Calculated properties

Compound, Case, Functional, Remark, Initial-state chemical shift of the Zn 1s binding energy from its mean in the defect-free film [eV], "Zn 1s BE shift (initial state only, same atom, defective minus pristine) [eV]"
low-density amorphous InGaZnO4 (5.53 g/cm³), "Zn atom (neighbours O at 2.00, 2.05, 2.12, 2.19 and 2.33 Å; H at 1.67 Å; nearest metal Ga at 2.82 Å; 1.67 Å from the defect) at interstitial H (charge -1; as H on metal; nearest metals Zn at 1.7 Å, Ga at 1.8 Å, Zn at 2.2 Å, Ga at 2.9 Å and Ga at 3.1 Å)", r2SCAN meta-GGA, "not checked against measurements; a learned potential made the glass; usually not the lowest form at this charge; without the cell's charged background, about 0.2 eV higher per unit of positive charge; with the core hole its sign may differ", -0.28, -0.32